DFT results

r²SCAN run on Ti2Pd2GaSb in #122, (110) surface, 6.4 Å film (remark: doubtful: it includes the strain energy of another functional's geometry) finished: surface energy = 1.73 J/m2
GGA-PBEsol run on BaReF6 in #166, (11-20) surface, 3.7 Å film finished: surface energy = 0.21 J/m2
vdW-DF2 run on Co3PdNi2 in #187, (11-20) surface, 6.3 Å film (remark: doubtful: it includes the strain energy of another functional's geometry) finished: surface energy = 1.42 J/m2
MACE-MPA-0 (machine-learned potential) run on HfCo2Ga5 in #139, (100) surface, 7.8 Å film finished: surface energy = 1.40 J/m2
PET-OMat-S (machine-learned potential) run on CrRu2 in #12, (001) surface, 12.0 Å film finished: surface energy = 2.87 J/m2
HISS run on CaCuBi in #189, (10-10) surface, 18.6 Å film (remark: doubtful: it includes the strain energy of another functional's geometry) finished: surface energy = 0.71 J/m2
r²SCAN run on silver antimony sulfide in #62, (100) surface, 12.3 Å film finished: surface energy = 0.38 J/m2
GGA-PBEsol run on FePt3Ni3 in #160, (11-20) surface, 6.6 Å film (remark: doubtful: the cell isn't fully relaxed) finished: surface energy = 2.35 J/m2
AM05 run on lanthanum titanium trioxide in #12, (001) surface, 11.7 Å film (remark: doubtful: it includes the strain energy of another functional's geometry) finished: surface energy = 1.62 J/m2
GGA-PBEsol run on NiAg8 in #139, (110) surface, 6.0 Å film finished: surface energy = 1.12 J/m2
r²SCAN run on Ti3TaMn2 in #123, (110) surface, 8.4 Å film finished: surface energy = 2.51 J/m2
HSE run on tetragonal barium molybdate, (001) surface, 12.6 Å film finished: surface energy = 0.35 J/m2
GGA-PBEsol run on CsLaSTe in #160, (11-20) surface, 6.7 Å film finished: surface energy = 0.51 J/m2
SOGGA run on Ni3Fe in #129, (100) surface, 6.1 Å film (remark: doubtful: it includes the strain energy of another functional's geometry) finished: surface energy = 2.87 J/m2
GGA-PBEsol run on Sc2Pd4ZnIn in #166, (10-10) surface, 5.2 Å film finished: surface energy = 1.48 J/m2
GGA-PBEsol run on MgSO4 in I41/amd, (100) surface, 9.9 Å film finished: surface energy = 0.29 J/m2
EAM (force field) run on B2 zirconium cobalt, (110) surface, 6.7 Å film (remark: not the ground state) finished: surface energy = 1.99 J/m2
GGA-PBEsol run on Ni2PtF8 in #12, (001) surface, 12.5 Å film (remark: not the ground state) finished: surface energy = 0.11 J/m2
HSEsol+SOC run on LaAsP in #14, (110) surface, 10.1 Å film (remark: doubtful: it includes the strain energy of another functional's geometry) finished: surface energy = 1.17 J/m2
r²SCAN run on Pt3Sn4 in C2/m, (110) surface, 8.0 Å film finished: surface energy = 1.05 J/m2
rev-vdW-DF2 run on Ag9Cu in #83, (101) surface, 13.5 Å film (remark: doubtful: it includes the strain energy of another functional's geometry) finished: surface energy = 1.23 J/m2
GGA-PBEsol run on V9Ir in C2/m, (010) surface, 4.2 Å film finished: surface energy = 2.93 J/m2
r²SCAN run on AgMnSe2 in #164, (10-10) surface, 6.5 Å film finished: surface energy = 0.37 J/m2
GGA-PBEsol run on Y3PtPd2Sn3 in #189, (10-10) surface, 12.9 Å film finished: surface energy = 1.43 J/m2